First-principles data

Ba₄F₄BrClI₂ in I4mm by PBE (remark: doubtful) -> hole effective mass (harmonic mean over directions) 1.144 m_0
InGaAl₂Sb₂As₂ in Pm by PET-OMat-S (machine-learned potential) -> bulk modulus 50 GPa
TaN in I4₁md by SevenNet-0 (machine-learned potential) -> G_VRH 148.3 GPa, polycrystalline Young's modulus (Hill) 387.7 GPa, elastic constant C11 583.3 GPa, elastic constant C12 251.6 GPa, elastic constant C13 216.8 GPa, elastic constant C33 499.7 GPa [measured: TaN (hexagonal): Young's modulus 590 GPa]
CsVBr₃ in P6₃/mmc, neutral v_V, 30-atom supercell by PBE (remark: not the ground state) -> total spin magnetic moment of the cell 13 Bohr magnetons, largest local spin magnetic moment μ_spin 2.681 Bohr magnetons
Ta₂NbC₂Si in I4mm, Ti_Nb, 1/5 substitution by BLYP (remark: doubtful: it includes the strain energy of another functional's geometry) -> substitutional energy -0.8 eV
MnTe (110) surface in Fm3̄m, 9.9 Å slab by PBEsol (remark: not the ground state) -> γ_surf 0.6 J m⁻²
Sc₂TaNbO₈ in P2, neutral Cuᵢ, 24-atom supercell by PBE -> total spin magnetic moment of the cell 1 Bohr magnetons, largest local spin magnetic moment μ_spin 0.176 Bohr magnetons
Nb₂SC MAX phase, B_C, 1/8 substitution by MACE-MPA-0 (machine-learned potential) -> substitutional energy -0.4 eV